When BaAl(BO<sub>3</sub>)F<sub>2</sub> [#176] is calculated with r2SCAN+rVV10, the density ρ is 4.55 g/cc, the ΔE vs. competing phases is -20 meV per atom and the cohesive energy (E<sub>coh</sub>) is 6.33 eV/atom. We ran DFT (r2SCAN) on DyFe₆GaGe₅ [P6̄m2, no. 187] and found that its shear elastic modulus is 85 GPa and its Young's modulus is 209 GPa.